Formula & Symmetry & Case & Functional & Remark & Result & lab value \\
\hline
VWO5 & Pmn2_1 & - & MACE-MPA-0 (machine-learned potential) & - & B0 132 GPa & - \\
PtSeTe & P3m1 & uniaxially strained by +1.2% along [11-20] & MACE-MPA-0 (machine-learned potential) & doubtful: it relaxed to a cell whose proportions differ from the given one's by over 8% & V/N 24 A^3/atom & - \\
aluminium monosulfide & - & ultrathin sheet, cell parameters taken from AlSe & LAK & - & computed min. direct gap 3.200 eV & - \\
InGa2As3 & I-4m2 & ε_biax = +1.6% in the (001) plane & GFN1-xTB (tight binding) & - & V/N 25 A^3/atom & - \\
Mn6AuGaC2 & P4/mmm & - & GGA-PBE & - & magnetic moment 1.4 μ_B/atom & - \\
zinc telluride & P6_222 & - & DFT-LDA & - & Hill-averaged shear modulus GH 30.72 GPa; Young's modulus (Voigt–Reuss–Hill average) 80.55 GPa; Poisson's ratio (Hill) 0.311; longitudinal wave velocity of the polycrystalline aggregate 4.107 km/s; transverse wave speed cT in a polycrystalline solid 2.152 km/s; θD from the mean sound velocity 247.9 K & ZnTe (F-43m): shear modulus 23.5 GPa, Young's modulus 61.1 GPa, Poisson's ratio 0.31, longitudinal speed of sound 3.8 km/s (298 K), Debye temperature 223 K \\
V2W2CN3 & Pmm2 & +2% biaxial strain in the (001) plane & MACE-MPA-0 (machine-learned potential) & - & strain energy 15.14 meV/atom; average in-plane normal stress (+ tensile, − compressive) 12.48 GPa & - \\
In6Sn & C2/m & ε_biax = +1.5% in the (001) plane & GGA-PBEsol & doubtful: the k-mesh, or the interpolation on it, may be too coarse & density of electronic states g(E) within roughly 0.2 eV on either side of the Fermi level 0.447 states/eV per atom & - \\